DFT results

amorphous TiO2, reaction Ti-O + NH3 → Ti-NH2 + H-O of one molecule with one Ti-O bond, at one 1.82 Å bond picked as typical, with the attacked Ti bonded to 5 O, and the leaving O to 2 Ti at an angle of 146° to the bond, in the product by r2SCAN+rVV10 (remark: a learned potential made the glass; other bonds change too; the attacked bond doesn't fully break) → distance from the attacked Ti to the leaving O 2.04 Å, distance from the attacked Ti to the molecule's N 2.13 Å, distance from the molecule's N to the transferred H 3.81 Å, distance from the leaving O to the transferred H 0.98 Å